According to rev-vdW-DF2 + harmonic transition-state theory, C diffusion into the stepped Rh(211) surface (starting at the energetically preferred surface site and ending at the preferred site in the first 2.15 Å below the surface, 1.4 C atoms/nm²) (remark: this method missed its lab check) has a log10 of the rate coefficient in 1/s at 200 °C of -3.6, a log10 of the rate coefficient in 1/s at 300 °C of -0.7 and a log10 of the rate coefficient in 1/s at 400 °C of 1.3.

At the rev-vdW-DF2 + harmonic transition-state theory level, outward diffusion of N at the Al-terminated Al3Ti(110) surface (the most weakly bound atom of an adsorbed layer of 5.7 N atoms/nm² (4 per cell), with the others left on the surface, from its most stable site 2.15 to 5 Å deep to that up to 2.15 Å deep) (remark: not checked against measurements; a lower route may have been missed) shows a log10 of the rate coefficient in 1/s at 200 °C of 3.7, a log10 of the rate coefficient in 1/s at 300 °C of 5.3 and a log10 of the rate coefficient in 1/s at 400 °C of 6.5.

At the transition-state theory on r2SCAN+rVV10 level, the reaction Te-O + NH3 → Te-NH2 + H-O of one molecule with one Te-O bond in amorphous TeO2 network (at a typical Te–O–Te linkage of 123°, breaking bond 2.03 Å, target Te bonded to 4 O, leaving O to 2 Te) (remark: not checked against measurements; a learned potential made the glass; other bonds change too; may be several orders of magnitude too high; includes the molecule's move from another atom, where it may react more easily; the attacked bond doesn't fully break; no tunnelling or back reaction) shows a log10 of the reaction rate constant k in s⁻¹ at 25 °C, starting from the molecular precursor state beside the bond of -26.0.

At the RPBE + harmonic transition-state theory on rescaled rev-vdW-DF2 geometries and vibrations level, out-diffusion of B at the tetragonal WSi2(112) surface with Si termination (1.2 B atoms/nm², from the lowest-energy site at a depth of 2.15–4.3 Å to the lowest-energy site within 2.15 Å below the surface) (remark: not checked against measurements; a lower route may have been missed; the saddle leads to a state with a displaced host atom) shows a log10 of the rate coefficient in 1/s at 200 °C of 3.8, a log10 of the rate coefficient in 1/s at 300 °C of 5.4 and a log10 of the rate coefficient in 1/s at 400 °C of 6.5.

At the r2SCAN+rVV10 + harmonic transition-state theory on rescaled rev-vdW-DF2 geometries and vibrations level, F penetration into Mo(111) (weakest-bound atom of a 5.8 atoms/nm² F adlayer (3 per supercell), from its preferred adsorption site to its preferred subsurface site in the top 2.15 Å, others still adsorbed) (remark: not checked against measurements; metastable, as a structure with another adatom moved lies lower; a lower route may have been missed) shows a log10 of the rate coefficient in 1/s at 200 °C of -50.9, a log10 of the rate coefficient in 1/s at 300 °C of -39.8 and a log10 of the rate coefficient in 1/s at 400 °C of -32.1.

At the transition-state theory on r2SCAN+rVV10 level, the reaction Zr-O + NH3 → Zr-NH2 + H-O of one molecule with one Zr-O bond in amorphous Zr2Al2O7 network (reaction at one typical 2.17 Å bond, where the attacked Zr has 8 O ligands and the departing O binds 1 Al and 2 Zr at 97° and 112° to that bond) (remark: not checked against measurements; a learned potential made the glass; other bonds change too; may be several orders of magnitude too high; the search is unsure in glasses with a metal; includes the molecule's move from another atom, where it may react more easily; the attacked bond doesn't fully break; no tunnelling or back reaction) shows a log10 of the reaction rate constant k in s⁻¹ at 25 °C, starting from the molecular precursor state beside the bond of -27.9.

According to transition-state theory on r2SCAN+rVV10, the reaction Ta-O + H2S → Ta-SH + H-O of one molecule with one Ta-O bond in amorphous Ta2O5 (at one 2.02 Å bond picked as typical, with the attacked Ta bonded to 6 O, and the leaving O to 2 Ta at an angle of 167° to the bond) (remark: not checked against measurements; a learned potential made the glass; other bonds change too; may be several orders of magnitude too high; the search is unsure in glasses with a metal; includes the molecule's move from another atom, where it may react more easily; the attacked bond doesn't fully break; no tunnelling or back reaction) has a log10 of the reaction rate constant k in s⁻¹ at 25 °C, starting from the molecular precursor state beside the bond of -11.7.

According to transition-state theory on r2SCAN+rVV10, the reaction Si-C + HBr → Si-Br + H-C of one molecule with one Si-C bond in hydrogenated amorphous silicon carbide (a-SiC:H, 42 at.% H, Si40C44H60 cell) (d(Si–C) = 1.88 Å, site selected for a low-lying TS, Si attacked (3 C + 1 Si), C leaving (2 H + 2 Si, at 111°, 111° and 112° to the bond)) (remark: not checked against measurements; the glass is a bond-switching model; may be several orders of magnitude too high; no tunnelling or back reaction) has a log10 of the reaction rate constant k in s⁻¹ at 25 °C, starting from the molecular precursor state beside the bond of -0.6 and a log₁₀ k_eff (effective rate per bond in s⁻¹, equilibrium with 1 bar gas, 25 °C) of -3.6.

According to transition-state theory on r2SCAN+rVV10, the reaction Ga-O + H2O → Ga-OH + H-O of one molecule with one Ga-O bond in amorphous InGaZnO4 network (local environment of one typical 1.84 Å bond: 4 O around the attacked Ga, 2 Ga and 1 Zn around the leaving O, whose remaining bonds make 115° and 122° with that bond) (remark: not checked against measurements; a learned potential made the glass; other bonds change too; may be several orders of magnitude too high; the search is unsure in glasses with a metal; includes the molecule's move from another atom, where it may react more easily; the attacked bond doesn't fully break; a higher saddle may lie on the way; no tunnelling or back reaction) has a log10 of the reaction rate constant k in s⁻¹ at 25 °C, starting from the molecular precursor state beside the bond of -5.2.

According to BEEF-vdW + harmonic transition-state theory on rescaled rev-vdW-DF2 geometries and vibrations, inward diffusion of O at the stepped Ir(211) surface (the most weakly bound atom of an adsorbed layer of 5.5 O atoms/nm² (4 per cell), with the others left on the surface, from its most stable site on the surface to that up to 2.15 Å deep) (remark: not checked against measurements; the highest saddle may be that of a move along the surface; rough, as the saddle is mainly a motion of other atoms; the saddle leads to a state with a displaced host atom) has a log10 of the rate coefficient in 1/s at 200 °C of -9.3, a log10 of the rate coefficient in 1/s at 300 °C of -5.4 and a log10 of the rate coefficient in 1/s at 400 °C of -2.7.

According to transition-state theory on r2SCAN+rVV10, the reaction Ge-Se + H2S → Ge-SH + H-Se of one molecule with one Ge-Se bond in amorphous GeSe2 (at one 2.4 Å bond picked for a low transition state, with the attacked Ge bonded to 4 Se, and the leaving Se to 2 Ge at an angle of 81° to the bond) (remark: not checked against measurements; a learned potential made the glass; may be several orders of magnitude too high; no tunnelling or back reaction) has a log10 of the reaction rate constant k in s⁻¹ at 25 °C, starting from the molecular precursor state beside the bond of -5.0 and a log₁₀ k_eff (effective rate per bond in s⁻¹, equilibrium with 1 bar gas, 25 °C) of -5.6.

At the transition-state theory on r2SCAN+rVV10 level, the reaction Si-Si + HCl → Si-Cl + H-Si of one molecule with one Si-Si bond in amorphous Si:H at 10 at.% H concentration (cell composition H12Si108) (representative site, bond length 2.41 Å, first shell of attacked Si: 4 Si, first shell of leaving Si: 4 Si at 90°, 107°, 118° to the bond) (remark: not checked against measurements; a learned potential made the glass; other bonds change too; may be several orders of magnitude too high; the highest of 2 saddles; no tunnelling or back reaction) shows a log10 of the reaction rate constant k in s⁻¹ at 25 °C, starting from the molecular precursor state beside the bond of 10.6.